DFT results

Within B3LYP-D4/C-PCM with 12 explicit outer waters, [CrCl2(OH)3(H2O)]2- (solvent: water) (octahedral, quartet) is found to have a mean bond length from Cr to Cl of 2.479 Å, a mean bond length from Cr to hydroxide of 1.948 Å, a mean bond length from Cr to water of 2.100 Å, a number of hydrogen bonds donated to the outer waters of 4 and a number of hydrogen bonds accepted from the outer waters of 10.
Within B3LYP-D4/C-PCM with 12 explicit outer waters, the [CrCl(OH)(H2O)4]⁺ cation in water (octahedral, quartet) is found to have a mean bond length from Cr to Cl of 2.348 Å, a mean bond length from Cr to hydroxide of 1.919 Å, a mean bond length from Cr to water of 2.040 Å, a number of hydrogen bonds donated to the outer waters of 9 and a number of hydrogen bonds accepted from the outer waters of 5.
[CrCl(OH)3(H2O)2]- in aqueous media (octahedral, quartet) was studied in B3LYP-D4/C-PCM with 12 explicit outer waters, where its mean bond length from Cr to Cl equals 2.463 Å, its mean bond length from Cr to hydroxide equals 1.951 Å, its mean bond length from Cr to water equals 2.085 Å, its number of hydrogen bonds donated to the outer waters equals 5 and its number of hydrogen bonds accepted from the outer waters equals 8.